formula & space group & system & theory & result \\
\hline
La₂Cu₃MnGe₄ & P4̄m2, No. 115 & neutral missing lanthanum atom, 30-atom simulation cell, with respect to the elemental phases & PBEsol & energy of formation 4.48 eV \\
TiTa₂VSi₈ & C2, No. 5 & neutral missing silicon atom (next to 2 Si, 2 Ti and 2 V), supercell of 36 atoms & WC & density of states N(E) averaged over approximately EF ± 0.4 eV 0.423 states/eV per atom \\